1. amorphous SiO2 with 4.1 OH per nm², reaction APTES → SiC9H23NO3(H)* (in which the surface's O-H bond parts, with what it took from the surface in brackets; APTES = (3-aminopropyl)triethoxysilane), 1.45 nm² cell, gas at 10 Pa: transition-state theory on rev-vdW-DF2//r²SCAN+rVV10 (remark: this method missed its lab check on sticking probabilities; no saddle was found; one patch of a glass that a learned potential made; the product can fall back, so it assumes a further step that takes 1 s; the slab has a lower form) log10 of net reaction events per site per second at 150 °C, disregarding competing reactions 3.8, log10 of net reaction events per site per second at 250 °C, disregarding competing reactions -0.1, log10 of net reaction events per site per second at 350 °C, disregarding competing reactions -3.0, log10 of net reaction events per site per second at 450 °C, disregarding competing reactions -5.0
2. amorphous Al2O3 with 7.2 F per nm², reaction MoOCl4 → MoOCl3* + Cl*, 1.11 nm² cell, gas at 10 Pa: transition-state theory on HSE06-D3(BJ)//r²SCAN+rVV10 (remark: r2SCAN+rVV10 missed its lab check on sticking probabilities; includes a rearrangement of the surface; one patch of a glass that a learned potential made; the product can fall back, so it assumes a further step that takes 1 s; the slab has a lower form; with estimated vibrations) log10 of net reaction events per site per second at 150 °C, disregarding competing reactions -1.2, log10 of net reaction events per site per second at 250 °C, disregarding competing reactions -2.4, log10 of net reaction events per site per second at 350 °C, disregarding competing reactions -4.4, log10 of net reaction events per site per second at 450 °C, disregarding competing reactions -5.8
3. clean TiN(100), reaction HBpin → C6H12BO2* + H* (by C-H scission, on the surface's metal atoms; HBpin = pinacolborane), 1.16 nm² cell, gas at 10 Pa: transition-state theory on r²SCAN+rVV10 (remark: this method missed its lab check on sticking probabilities; assumes that the H is carried off; with estimated vibrations) log10 of net reaction events per site per second at 150 °C, disregarding competing reactions -11.0, log10 of net reaction events per site per second at 250 °C, disregarding competing reactions -6.6, log10 of net reaction events per site per second at 350 °C, disregarding competing reactions -4.0, log10 of net reaction events per site per second at 450 °C, disregarding competing reactions -3.5
4. clean ruthenium (0001) surface, reaction Hf(NO3)4 → HfN4O12* (with its ring open) at a full inhibitor layer of bis(dimethylamino)dimethylsilane (bound by SiMe2(NMe2)2 → SiC6H17N2* + ½ H2; 1.9 per nm²), 1.57 nm² cell, gas at 10 Pa: transition-state theory on rev-vdW-DF2//r²SCAN+rVV10 (remark: not checked against measurements; the inhibitors move aside, over an unknown barrier; with estimated vibrations) log10 of net reaction events per site per second at 150 °C, disregarding competing reactions 4.1, log10 of net reaction events per site per second at 250 °C, disregarding competing reactions 4.0, log10 of net reaction events per site per second at 350 °C, disregarding competing reactions 4.0
5. amorphous Si3N4 with 4.3 NH2 and 4.3 NH per nm², reaction [C5HF6O2]* + MoCl5 → Cl* + [C5HF6O2]MoCl4 at a full inhibitor layer of hexafluoroacetylacetone (enol) (bound by Hhfac + NH2* → C5HO2F6* + NH3; 1.7 per nm²), 1.16 nm² cell, gas at 10 Pa: transition-state theory on r²SCAN+rVV10 (remark: not checked against measurements; a higher saddle may lie on the way; its edge-sharing tetrahedra may be unusually reactive; one patch of a glass that a learned potential made; the slab has a lower form; with estimated vibrations) log10 of net reaction events per site per second at 250 °C, disregarding competing reactions -18.7, log10 of net reaction events per site per second at 400 °C, disregarding competing reactions -14.8, log10 of net reaction events per site per second at 550 °C, disregarding competing reactions -12.3
6. OH-terminated amorphous HfO2 (6.7 OH nm⁻²), reaction MoO2Cl2 → MoO2Cl* + Cl* at a full inhibitor layer of ethanol (bound by EtOH + OH* → C2H5O* + H2O; 5.9 per nm²), 1.19 nm² cell, gas at 10 Pa: transition-state theory on r²SCAN+rVV10 (remark: not checked against measurements; one patch of a glass that a learned potential made; the product can fall back, so it assumes a further step that takes 1 s; with estimated vibrations) log10 of net reaction events per site per second at 250 °C, disregarding competing reactions -17.6, log10 of net reaction events per site per second at 400 °C, disregarding competing reactions -16.8, log10 of net reaction events per site per second at 550 °C, disregarding competing reactions -16.2
7. clean tungsten (110) surface, reaction MoCl5 → MoCl4* + Cl* at a full inhibitor layer of 1,2-ethanedithiol (bound by ethanedithiol → C2H4* + 2 S* + H2; 2.0 per nm²), less one molecule per cell,, 1.48 nm² cell, gas at 10 Pa: transition-state theory on r²SCAN+rVV10 (remark: not checked against measurements; the inhibitors move aside, over an unknown barrier; with estimated vibrations) log10 of net reaction events per site per second at 250 °C, disregarding competing reactions 4.1, log10 of net reaction events per site per second at 400 °C, disregarding competing reactions 4.1, log10 of net reaction events per site per second at 550 °C, disregarding competing reactions 4.0
8. clean copper (111) surface, reaction [C6H5S]* + RuO4 → [C6H5S]ORuO3* at a full inhibitor layer of benzenethiol (bound by PhSH → C6H5S* + ½ H2; 5.4 per nm²), less one molecule per cell,, 1.48 nm² cell, gas at 10 Pa: transition-state theory on r²SCAN+rVV10 (remark: not checked against measurements; from a constrained structure, not a true saddle; the adsorbed precursor is ionized, so this holds only at about one per cell; the rate leaves out the wait in a deeper state, so may be far too fast; the top may be a constrained point on the way into the layer; with estimated vibrations) log10 of net reaction events per site per second at 150 °C, disregarding competing reactions 2.2, log10 of net reaction events per site per second at 250 °C, disregarding competing reactions 1.9, log10 of net reaction events per site per second at 350 °C, disregarding competing reactions 1.7